| compound | system | theory | remark | Ir 4f core-level binding energy shift relative to substitutional Ir on the Si site in charge state +1 [eV] | initial-state Ir 4f binding-energy shift with respect to the Ir_Si defect with charge +1 [eV] | final-state component of the Ir 4f CLS (vs. Ir_Si with q = +1) [eV] |
|---|---|---|---|---|---|---|
| 4H-silicon carbide | Ir_{i} center, 4H polytype, charge +1, atom: Ir with 3 C at 1.83 to 2.16 Å and 4 Si at 2.18 to 2.46 Å, part of the defect | r²SCAN ΔSCF | such values missed their lab check, which had only other elements; the frozen core may make Ir's shifts too large | -0.97 | -1.07 | 0.10 |